monoclinic calcium titanium oxide Ca<sub>2</sub>Ti<sub>3</sub>O<sub>8</sub> (C2/m, No. 12)
functional: r²SCAN
average volume per atom: 12.3 Å^3/atom

rhombohedral zinc rhenium fluoride ZnReF<sub>6</sub> (R-3, No. 148)
functional: GGA-PBEsol
average volume per atom: 13.3 Å^3/atom

monoclinic strontium lanthanum aluminum germanide Sr<sub>2</sub>LaAl<sub>2</sub>Ge<sub>4</sub> (C2/m, No. 12)
functional: PET-OMAD-S (machine-learned potential)
average volume per atom: 23.1 Å^3/atom

triclinic ordered In<sub>0.75</sub>Ga<sub>0.25</sub>Te<sub>0.75</sub>Se<sub>0.25</sub> (P1, No. 1)
functional: GGA-PBEsol
average volume per atom: 26.8 Å^3/atom

rhombohedral niobium vanadium tungsten carbide Nb<sub>2</sub>VWC<sub>3</sub> (R3m, No. 160)
functional: GGA-PBEsol
average volume per atom: 11.4 Å^3/atom

Ti2V4Co5Ir (Imm2)
functional: GGA-PBEsol
average volume per atom: 12.4 Å^3/atom

orthorhombic magnesium nickel cobalt antimonide Mg<sub>2</sub>NiCoSb<sub>2</sub> (Ibam, No. 72)
functional: MACE-MPA-0 (machine-learned potential)
average volume per atom: 18.6 Å^3/atom

orthorhombic BaHg<sub>2</sub> intermetallic (Imma, No. 74)
functional: r²SCAN
average volume per atom: 31.5 Å^3/atom